Crystal & Symmetry & Method & Remark & Result \\
\hline
Ti3Ni2Au3 & P-62m & MACE-MPA-0 (machine-learned potential) & - & VRH shear modulus G 50.92 GPa; polycrystalline Young's modulus (Hill) 136.2 GPa; elastic stiffness constant C$_{11}$ 241.0 GPa; elastic stiffness constant C$_{12}$ 113.6 GPa; elastic stiffness constant C$_{13}$ 107.9 GPa; elastic stiffness constant C$_{33}$ 155.4 GPa \\
AgIn$_{5}$ & P4/mmm, tetragonal & MACE-MPA-0 (machine-learned potential) & - & VRH shear modulus G 4.58 GPa; polycrystalline Young's modulus (Hill) 13.19 GPa; elastic stiffness constant C$_{11}$ 48.39 GPa; elastic stiffness constant C$_{12}$ 31.46 GPa; elastic stiffness constant C$_{13}$ 32.77 GPa; elastic stiffness constant C$_{33}$ 41.70 GPa \\
Ag$_{6}$TeO$_{6}$ & R$\bar{3}$, rhombohedral & PBEsol & - & VRH shear modulus G 16.86 GPa; polycrystalline Young's modulus (Hill) 46.75 GPa; elastic stiffness constant C$_{11}$ 101.8 GPa; elastic stiffness constant C$_{12}$ 49.93 GPa; elastic stiffness constant C$_{13}$ 62.16 GPa; elastic stiffness constant C$_{33}$ 71.80 GPa \\
Bi$_{4}$Te$_{3}$S$_{3}$ & Pmn2$_{1}$, orthorhombic & PET-OMAD-S+D3(BJ) (machine-learned potential) & doubtful: it relaxed to a cell whose proportions differ from the given one's by over 8% & VRH shear modulus G 15.05 GPa; polycrystalline Young's modulus (Hill) 39.17 GPa; maximum phonon frequency at Γ (simulation cell) 255.0 cm-1; formation energy referenced to the Pnma phases of Bi$_{2}$S$_{3}$ and Bi$_{2}$Te$_{3}$ 69.54 meV per atom; isotropic Poisson ratio (VRH) 0.302; speed of sound (longitudinal, polycrystalline) 2.594 km/s \\
Y4Ga2Al & R-3m & SevenNet-0 (machine-learned potential) & - & VRH shear modulus G 14.24 GPa; polycrystalline Young's modulus (Hill) 39.30 GPa; elastic stiffness constant C$_{11}$ 75.35 GPa; elastic stiffness constant C$_{12}$ 48.74 GPa; elastic stiffness constant C$_{13}$ 39.86 GPa; elastic stiffness constant C$_{33}$ 82.31 GPa \\
Ti$_{2}$ZnAl$_{3}$ & R$\bar{3}$m, rhombohedral & HSE06 & - & VRH shear modulus G 102.8 GPa; polycrystalline Young's modulus (Hill) 240.3 GPa; elastic stiffness constant C$_{11}$ 255.3 GPa; elastic stiffness constant C$_{12}$ 50.45 GPa; elastic stiffness constant C$_{13}$ 52.89 GPa; elastic stiffness constant C$_{33}$ 265.4 GPa \\
Cu$_{2}$ScInW$_{4}$O$_{16}$ & C2, monoclinic & SevenNet-0+D3(BJ) (machine-learned potential) & - & VRH shear modulus G 39.16 GPa; polycrystalline Young's modulus (Hill) 106.5 GPa; maximum phonon frequency at Γ (simulation cell) 801.7 cm-1; formation energy referenced to the C2/c phases of CuInW$_{2}$O$_{8}$ and CuScW$_{2}$O$_{8}$ 0.697 meV per atom; isotropic Poisson ratio (VRH) 0.359; speed of sound (longitudinal, polycrystalline) 4.879 km/s \\
Al$_{3}$Ga$_{2}$Sb$_{2}$As$_{3}$ & Cm, monoclinic & PET-OMAD-S (machine-learned potential) & - & VRH shear modulus G 33.24 GPa; polycrystalline Young's modulus (Hill) 83.84 GPa; maximum phonon frequency at Γ (simulation cell) 344.8 cm-1; formation energy referenced to the Cm phases of Al$_{5}$Sb$_{2}$As$_{3}$ and Ga$_{5}$Sb$_{2}$As$_{3}$ -10.36 meV per atom; isotropic Poisson ratio (VRH) 0.261; H$_{V}$ (empirical estimate) 5.019 GPa \\